Simulation summary

barium titanate in Pm-3m, constrained to the SrTiO3 lattice by DFT-HSE06 → calculated energy band gap 3.3 eV [experiment: unstrained BaTiO3 (Pm-3m): band gap = 3.41 eV (thermal gap from high-temperature equilibrium conductivity (above 600 C), conductivity minimum vs PO2)]
MoSb in P63/mmc by DFT-PBEsol → volumetric mass density 8.657 g/cm3, unit-cell parameter a 4.311 Å, cell length c 5.189 Å